Computed values

1. amorphous SiO2 surface with 4.1 OH groups per nm², band of the O-H stretch of OH bonded to Si (2 modes per cell) at the reacting site before the step O-H* + SiH3(NiPr2) → O-SiH3* + HNiPr2, in-plane cell area of 1.5 nm²: PBEsol (remark: not checked against measurements; one small patch, and a learned potential made the glass; rough, from few k-points) infrared intensity per cell, sum of the two in-plane polarizations 110 km/mol
2. clean Si(001)-2×1, band of the Ge-B stretch of BH2 bonded to two Ge (mixed with the skeletal bend at Ge bonded to B, Ge and two Si; the lower in wavenumber of 2 such; one mode per cell) at the reacting site after the step BH3(g) → BH2* + H* (at the two atoms of one dimer (bare Ge and bare Ge)), 2.4 nm² cell: r²SCAN+rVV10 (remark: not checked against measurements; this method's intensities are noisy on Si and Ge, and weak ones by twofold or more; the product may have lower forms) IR band intensity per simulation cell (electric field along the surface normal) 0.0 km/mol
3. (0001) face of beta-Si3N4 carrying 6.0 NH2 sites and 6.0 NH sites per nm², band of the antisymmetric C-H stretch of CH3 bonded to N (2 modes per cell) at the reacting site after the step N-H* + SiMe3(NMe2) → N-SiMe2(NMe2)* + CH4, in-plane cell area of 1.5 nm²: rev-vdW-DF2 (remark: not checked against measurements; the product may have lower forms) IR band intensity per simulation cell (electric field along the surface normal) 4.5 km/mol